Calculated properties

Formula  System  Functional  Remark  Spin-up minus spin-down s-electron count in the atomic PAW sphere [electrons]  p-orbital spin population in the atom's PAW sphere [electrons]  d-projected spin population within the atomic PAW sphere [electrons]
amorphous InGaZnO4 of low density (4.75 g/cm³)  In atom (neighbours O at 2.09, 2.09, 2.10 and 2.24 Å; nearest metal Ga at 3.09 Å; 1.73 Å from the defect) at an O vacancy (charge +1; the missing O was bonded to 1 In and 2 Ga; nearest metals In at 1.7 Å, Ga at 1.8 Å, Ga at 2.3 Å, Ga at 3.2 Å and Ga at 3.6 Å)  DFT-r2SCAN  a learned potential made the glass; this form is never the stable one in HSE06  0.055  0.042  0.010
amorphous In-Ga-Zn oxide (In:Ga:Zn = 5:1:6)  In atom (neighbours O at 2.10, 2.13, 2.17, 2.20 and 2.22 Å; nearest metal Zn at 2.99 Å; 2.16 Å from the defect) at an O vacancy holding one H (charge 0; as H on metal; the missing O was bonded to 1 In and 3 Zn; nearest metals Zn at 1.9 Å, Zn at 2.0 Å, In at 2.2 Å, Zn at 2.2 Å and Zn at 3.1 Å)  DFT-r2SCAN  a learned potential made the glass; it may ionize in a larger cell; this form is never the stable one in HSE06  0.005  0.003  0.002
amorphous 2:1:1 indium-gallium-zinc oxide  In atom (neighbours O at 2.08, 2.11, 2.20, 2.20 and 2.32 Å; nearest metal Zn at 3.14 Å; 2.27 Å from the defect) at an O vacancy (charge +1; the missing O was bonded to 2 In and 2 Zn; nearest metals Zn at 2.2 Å, In at 2.2 Å, In at 2.3 Å, Zn at 2.5 Å and Zn at 3.5 Å)  LAK on r²SCAN geometries  a learned potential made the glass; it may ionize in a larger cell; this form is never the stable one in HSE06  0.029  0.022  0.008
amorphous 1:3:2 indium-gallium-zinc oxide  Zn atom (neighbours O at 2.02, 2.07, 2.12, 2.12 and 2.15 Å; nearest metal Zn at 3.02 Å; 4.41 Å from the defect) at interstitial H (charge 0; as H on metal; nearest metals Zn at 1.6 Å, Ga at 2.5 Å, Zn at 2.8 Å, Ga at 3.0 Å and In at 3.2 Å)  HSE06 on r²SCAN geometries  a learned potential made the glass; the structure isn't a minimum in HSE06; this form is never the stable one in HSE06  -0.001  0.000  0.002